Computed values

[DFT (r2SCAN)] Ag at the (11-23)[1-100] symmetric tilt grain boundary in hcp Ru, substituting on the most compressed Ru site, one solute atom per 0.83 nm² (remark: this method missed its lab check): segregation energy relative to a substitutional site in bulk Ru (negative = favorable segregation) = -0.17 eV